Simulation summary

Task: estimate the r2SCAN result for oxygen-vacancy–selenium complex near the interface of an amorphous Al$_{2}$O$_{3}$ film on amorphous InGaZnO$_{4}$ (0.6 Å into the amorphous Al2O3 from interface 1) (remark: one site in one model; a lower structure may be missing; the passivant doesn't stay bonded at the defect; includes a wider rearrangement of the stack; its depth differs with its charge; not checked against measurements).
Answer: passivation reaction energy (negative if exothermic) exchanging atoms with trigonal Se (Fermi level at mid-gap of amorphous InGaZnO4) 2.24 eV and reaction energy of defect + H$_{2}$Se → passivated defect + H$_{2}$ (negative if exothermic), Fermi level at mid-gap of amorphous InGaZnO$_{4}$ 2.07 eV